Calculated properties

At the PBEsol ΔSCF on r²SCAN+rVV10 geometries level, a surface O atom (bonded to Si; accepting an H bond from N, accepting an H bond from O; 0.1 Å below the adsorbate-free surface's top heavy atom) beside reacted tBuNH2 (turned into C4H12N (with H from the slab, with no bond to the surface)) on amorphous SiO2 bearing 4.1 OH groups per square nanometer (adsorption density 0.69 nm⁻²) (remark: its lab check passed, but had no case like this; one small patch, and a learned potential made the glass; the surface is metastable, as it has a lower form; other products may be lower) shows a core-level O 1s binding energy (from the vacuum level of the adsorbate-free surface, calibrated to one measured line) of 536.32 eV and a core-level O 1s binding-energy shift (relative to the substrate's own line) of -1.84 eV.